Q: What does r²SCAN+rVV10 with HSE06 band edges give for Al_Sn in SnAlCuSe4 (space group I-4) (under the most favorable growth conditions for the defect)?
A: The midgap formation energy is 0.00 eV.

Q: What does r²SCAN with HSE06 band edges give for Mg_Cu in Cu2SiSe3 (space group Cc) (Wyckoff site 4a, (x, y, z) = (0, 0.09, 0), atomic chemical potentials minimizing the defect formation energy)?
A: The midgap formation energy is 0.95 eV.

Q: What does r²SCAN with HSE06 band edges give for In_Zn in InZn3CuS5 (space group P1) (Wyckoff site 1a, (x, y, z) = (0.0, 0.2, 0.4), atomic chemical potentials minimizing the defect formation energy)?
A: The midgap formation energy is 0.07 eV.

Task: estimate the r²SCAN+rVV10 with HSE06 band edges result for P_Si in CdAg2SiTe4 (space group I-42m) (under the most favorable growth conditions for the defect).
Answer: midgap formation energy 1.33 eV